Calculated properties

compound & space group & system & functional & remark & result \\
\hline
Yb2PdPtSb2 & #115 & - & PBEsol & doubtful: the average over energy may be far from the value at the Fermi level itself, and can even change the other way & N(E) within ~0.2 eV of E_F 5.826 states/eV per atom \\
K2LiGaF6 & Fm-3m & at 7.5 GPa & GLLB-SC & - & calculated bandgap 11.49 eV \\
KZrS2 & #166 & - & PBEsol & - & single-crystal elastic constant C13 37.19 GPa; single-crystal elastic constant C33 108.3 GPa; single-crystal elastic constant C44 42.05 GPa; Poisson's ratio ν_H in the Hill approximation 0.243; longitudinal wave velocity of the polycrystalline aggregate 5.520 km/s; isotropic aggregate V_S 3.217 km/s \\
MnAl2Si & P63/mmc & - & RPA@r2SCAN & doubtful: it includes the strain energy of another functional's geometry & E_f -0.25 eV atom⁻¹ \\
MgSc2SiSe6 & #148 & - & SevenNet-l3i5 (machine-learned potential) & - & min. optical phonon freq. at Γ (imag. as negative) 89.09 cm⁻¹ \\
Mg4RhCd2Ag & #166 & - & optB88-vdW & - & N(E) within ~0.2 eV of E_F 0.344 states/eV per atom \\
β-brass (CuZn) & Pm-3m & +1.5% biaxial strain in the (111) plane, other dimensions held & PBEsol & - & average nearest-neighbour interatomic distance 2.523 Å; d_min(Cu–first shell) 2.523 Å; maximum first-shell Cu–neighbour separation r_max 2.557 Å \\
MgPbZn2Se2S2 & Cm & - & r²SCAN & - & min. optical phonon freq. at Γ (imag. as negative) 29.59 cm⁻¹; average ε_∞ 7.020; orientationally averaged refractive index in the long-wavelength limit 2.650 \\
Ni2SnSb & #187 & - & RPA@r2SCAN & - & E_f -0.30 eV atom⁻¹ \\
Rb2PuO2Cl4 & #12 & +1.6% biaxial strain parallel to (001) & PBEsol+U & - & magnetic moment 0.22 Bohr magnetons per atom \\
Nb2NiAl3 & #166 & - & HSE06 & - & B_0 171 GPa \\
Ti8Pt & I4/mmm & - & SevenNet-0 (machine-learned potential) & doubtful: it relaxed to a cell whose proportions differ from the given one's by over 8% & single-crystal elastic constant C44 24.48 GPa; Poisson's ratio ν_H in the Hill approximation 0.437; longitudinal wave velocity of the polycrystalline aggregate 4.762 km/s; isotropic aggregate V_S 1.593 km/s; Θ_D (elastic) 211.4 K \\
Na3AlF6 & #139 & - & vdW-DF-cx & - & CBM effective mass 0.61 mₑ \\
PdSe2 & Pa-3 & -1% uniaxial strain along [010] & LDA+SOC & - & energy difference ΔE with respect to the unstrained lattice 0.073 meV per atom; σ (uniaxial, tension positive) -0.477 GPa \\
AuAgGe4P4 & #13 & - & r²SCAN & - & N(E) within ~0.4 eV of E_F 0.283 states/eV per atom \\
Li2MgBr4 & #65 & - & LDA & - & CBM effective mass 0.28 mₑ \\